PdAuAg2Sn6 [P2], -1.6% [100] uniaxial strain / r²SCAN / density of states within about 0.2 eV of the Fermi energy: 0.372 states/eV per atom / strain energy Es: 0.817 meV per atom / uniaxial stress σ (positive in tension): -0.535 GPa
MoMnFeAl [F-43m] / WC / density of states within about 0.2 eV of the Fermi energy: 0.411 states/eV per atom / Fermi-surface average of vF: 2.052 10⁵ m/s
Zr2IrAu [Pmc21], fixed Zr2NiAu cell / r²SCAN / density of states within about 0.2 eV of the Fermi energy: 0.578 states/eV per atom
Zr6GeSb [Pm-3], fixed Nb6GeSb cell / GGA-PBEsol / density of states within about 0.2 eV of the Fermi energy: 1.105 states/eV per atom
Li2LaSi2 [P4/mmm] / r²SCAN / density of states within about 0.2 eV of the Fermi energy: 0.500 states/eV per atom
SnMoTe4, sheet / optB88-vdW / density of states within about 0.2 eV of the Fermi energy: 0.758 states/eV per atom
GaAl3AsSb3 [P3m1] / LDA / density of states within about 0.2 eV of the Fermi energy: 0.039 states/eV per atom
La2Cu2AlGa5 [Amm2] / PBEsol+D3(BJ) / density of states within about 0.2 eV of the Fermi energy: 0.362 states/eV per atom